DFT results

| formula | space group | case | theory | remark | result |
|---|---|---|---|---|---|
| YSbS3 | P21/m | positive charge carriers (holes) | HSE06+SOC | - | maximum S²σ/τ at room temperature 5.9 ×10¹⁰ W/(m K² s); maximum S²σ/τ at 600 K 16 ×10¹⁰ W/(m K² s); maximum S²σ/τ at 900 K 24 ×10¹⁰ W/(m K² s) |
| Al2MgSiN4 | I-42m | n-type conduction | HSE06+SOC | - | maximum power factor per unit relaxation time (PF/τ) for Seebeck magnitudes ≥ 100 μV/K at 600 K 7.3 ×10¹⁰ W/(m K² s); maximum power factor per unit relaxation time (PF/τ) for Seebeck magnitudes ≥ 100 μV/K at 900 K 15 ×10¹⁰ W/(m K² s) |
| LaSiBO5 stillwellite | P31 | n-type conduction | r²SCAN+SOC | The electrons are so heavy that they may hop rather than move in bands, which the calculation assumes | maximum S²σ/τ at room temperature 0.95 ×10¹⁰ W/(m K² s); maximum S²σ/τ at 600 K 0.76 ×10¹⁰ W/(m K² s); maximum S²σ/τ at 900 K 0.62 ×10¹⁰ W/(m K² s) |
| InYBa2Te5 | Cmc21 | n-type conduction | HSE06+SOC | - | maximum S²σ/τ at room temperature 3.8 ×10¹⁰ W/(m K² s); maximum S²σ/τ at 600 K 9.9 ×10¹⁰ W/(m K² s); maximum S²σ/τ at 900 K 16 ×10¹⁰ W/(m K² s) |
| Pb2SeO4F2 | C2/c | positive charge carriers (holes) | HSE06+SOC | - | maximum S²σ/τ at room temperature 9.0 ×10¹⁰ W/(m K² s); maximum S²σ/τ at 600 K 17 ×10¹⁰ W/(m K² s); maximum S²σ/τ at 900 K 24 ×10¹⁰ W/(m K² s) |
| sodium indate (NaInO2) | R-3m | positive charge carriers (holes) | r²SCAN+SOC | - | maximum S²σ/τ at room temperature 61 ×10¹⁰ W/(m K² s); maximum S²σ/τ at 600 K 81 ×10¹⁰ W/(m K² s); maximum S²σ/τ at 900 K 84 ×10¹⁰ W/(m K² s) |
| BiSb3Te3S3 | Cm | n-type conduction | r²SCAN+SOC | The undoped crystal's own electrons and holes change the coefficient by 10 μV/K or more up to 10¹⁹ per cm³ at 600 K and up to 10¹⁹ at 900 K, and the second set's often at heavier doping and lower temperature too. Those values hang on the gap, and on giving electrons and holes the same relaxation time. r2SCAN usually makes a gap too narrow. HSE06 gives these bands a gap of 0.27 eV | maximum S²σ/τ at room temperature 4.1 ×10¹⁰ W/(m K² s); maximum S²σ/τ at 600 K 15 ×10¹⁰ W/(m K² s); maximum S²σ/τ at 900 K 27 ×10¹⁰ W/(m K² s) |
| HgCuAgGeS4 | I-4 | n-type conduction | HSE06+SOC | - | maximum S²σ/τ at room temperature 1.5 ×10¹⁰ W/(m K² s); maximum S²σ/τ at 600 K 4.1 ×10¹⁰ W/(m K² s); maximum S²σ/τ at 900 K 9.4 ×10¹⁰ W/(m K² s) |
| TaCoTe2 | P3m1 | n-type conduction | HSE06+SOC | - | maximum S²σ/τ at room temperature 36 ×10¹⁰ W/(m K² s); maximum S²σ/τ at 600 K 72 ×10¹⁰ W/(m K² s); maximum S²σ/τ at 900 K 88 ×10¹⁰ W/(m K² s) |
| CuYSrTe2S | Cmcm | n-type conduction | HSE06+SOC | - | maximum S²σ/τ at room temperature 3.0 ×10¹⁰ W/(m K² s); maximum S²σ/τ at 600 K 8.2 ×10¹⁰ W/(m K² s); maximum S²σ/τ at 900 K 15 ×10¹⁰ W/(m K² s) |
| rock-salt erbium phosphide | - | n-type conduction | r²SCAN+SOC | The undoped crystal's own electrons and holes change the coefficient by 10 μV/K or more up to 10²⁰ per cm³ at 300 K, up to 10²⁰ at 600 K and up to 10²¹ at 900 K, and the second set's often at heavier doping and lower temperature too. Those values hang on the overlap, and on giving electrons and holes the same relaxation time. r2SCAN can close a real gap. In the DFT code and without spin-orbit coupling, HSE06 gives these bands no gap | maximum S²σ/τ at room temperature 2.0 ×10¹⁰ W/(m K² s); maximum S²σ/τ at 600 K 7.6 ×10¹⁰ W/(m K² s); maximum S²σ/τ at 900 K 16 ×10¹⁰ W/(m K² s) |
| orthorhombic magnesium germanium nitride | Pna21 | positive charge carriers (holes) | r²SCAN+SOC | - | maximum power factor per unit relaxation time (PF/τ) for Seebeck magnitudes ≥ 100 μV/K at room temperature 8.9 ×10¹⁰ W/(m K² s) |